Calculated properties

| formula | space group | experiment | functional | longitudinal speed of sound [km/s] | transverse speed of sound [km/s] | Debye temperature [K] |
|---|---|---|---|---|---|---|
| clathrate-I Ba₄Cu₃Ge₂₀ | - | Debye temperature = 306 K (clathrate, calorimetric, heat capacity) | revPBE | 3.85 | 2.05 | 236 |
| orthorhombic Mo₂BC | Cmcm, No. 63 | Debye temperature = 529 K (orthorhombic, polycrystal, calorimetric, computed per mole of Mo atoms, not per all atoms) | BLYP | 7.73 | 4.37 | 653 |